Simulation summary

compound & space group & system & method & result \\
\hline
TiTaPt2AlCu3 & Pmm2 & - & r2SCAN meta-GGA & cell parameter a 3.865 Å; unit-cell parameter b 3.902 Å; c 7.569 Å; calculated density 12.17 g/cm3; mean nearest-neighbor separation 2.593 Å; average bond length from Al to its 12 closest atoms 2.703 Å \\
Cr₂Y₂C₃ & C2/m & point defect B_C (3-fold site), 1 out of 12 & OFR2 & average DOS within approximately ±0.4 eV of the Fermi level 0.616 states/eV per atom \\
(112̄0) ZnAgAu₂ surface & R3̄m & 5.8 Å thick layer & HSE06 hybrid DFT & average DOS within approximately ±0.2 eV of the Fermi level 0.316 states/eV per atom \\
CdKFBr₂ & P2₁/m & - & SevenNet-0+D3(BJ) (machine-learned potential) & arithmetic mean of the Voigt and Reuss shear moduli 3.97 GPa; aggregate Young's modulus Y (VRH) 10.94 GPa; highest Gamma-point phonon wavenumber of the calculated cell 338.7 cm⁻¹; ν_VRH 0.376; longitudinal wave velocity of the polycrystalline aggregate 2.260 km/s; speed of sound (shear waves, polycrystal) 1.008 km/s \\